4H-silicon carbide [P63mc], complex of a silicon monovacancy and a magnesium atom occupying a silicon lattice site (V_Si–Mg_Si), on the quasi-cubic site of Si and the quasi-cubic site of Si, net spin 0 μB at charge 0 and 1 μB at charge -1, in a metastable form at charge 0
functional: r²SCAN
remark: the same atoms are lower as another defect; may be a broken-symmetry spin state
mass-weighted displacement ΔQ between the charge states (0/-1): 0.72 amu^½ Å
largest displacement of an atom between the charge states (0/-1): 0.09 Å

gallium(III) nitride, complex of a gallium monovacancy and a silicon atom occupying a gallium lattice site (V_Ga–Si_Ga), net spin 1 μB at charge +1 and 2 μB at charge 0
functional: HISS
remark: the spin is unsure; may be a broken-symmetry spin state
mass-weighted displacement ΔQ between the charge states (+1/0): 1.84 amu^½ Å
largest displacement of an atom between the charge states (+1/0): 0.13 Å